tetragonal CeBiNpN2 [I4mm, tetragonal]
functional: r2SCAN meta-GGA
states at Fermi level with spin-orbit coupling: 0.44 per eV per atom